Calculated properties

## InGaZnO$_{4}$ (amorphous, quench rate = 3 K/ps), In atom (bonded to 5 O; 3.66 Å from the defect) at interstitial H (charge +1; as a hydroxyl; nearest metals Zn at 2.3 Å, Ga at 2.4 Å, Zn at 2.4 Å, In at 2.6 Å and Zn at 2.7 Å)
HSE06 on r2SCAN geometries results
remark: such values missed their lab check, which had only other elements; a learned potential made the glass
¹¹⁵In quadrupole coupling C_Q (eQV_zz/h): 321 MHz